Simulation summary

Q: What does r²SCAN+rVV10 give for Cd$_{3}$SiO$_{5}$ (P4/nmm)?
A: The formation energy from the elements is -1.93 eV atom⁻¹.

Q: What does DFT (r2SCAN) give for HfZr$_{4}$C$_{5}$ (R$\bar{3}$m)?
A: The formation energy from the elements is -1.02 eV atom⁻¹.

Q: What does DFT (r2SCAN) give for GaAlSe3 (Cc)?
A: The formation energy from the elements is -0.85 eV atom⁻¹.

Q: What does hybrid DFT (HSE06) give for MgSnAsP (Cc)?
A: The formation energy from the elements is -0.39 eV atom⁻¹.

Task: estimate the DFT (r2SCAN) result for rock-salt TiC (Fm$\bar{3}$m) (spin polarisation off).
Answer: formation energy from the elements -0.98 eV atom⁻¹
Measurements on TiC (B1, Fm-3m) find a formation enthalpy of -179.6 kJ/mol, or -0.9307 eV/atom (298 K).

Task: estimate the DFT (r2SCAN) result for Mn9FeCo8Al18 (C2/m).
Answer: formation energy from the elements -0.39 eV atom⁻¹

Task: estimate the DFT (r2SCAN) result for Mg$_{6}$NiO$_{8}$ (Cmmm).
Answer: formation energy from the elements -2.53 eV atom⁻¹

Task: estimate the DFT (r2SCAN) result for LiRhAl$_{2}$ (Fm$\bar{3}$m).
Answer: formation energy from the elements -0.74 eV atom⁻¹